r2SCAN+rVV10 gives the titanium vanadium oxide TiVO<sub>3</sub> in No. 148 a maximum on-site magnetic moment of 1.84 μ_B, a saturation magnetization of 0.00 T and a FM stabilisation energy against the most favourable competing order of -296 meV per magnetic atom. r2SCAN+rVV10 gives β-MgAgSb a total magnetic moment per atom of 0.00 Bohr magnetons per atom.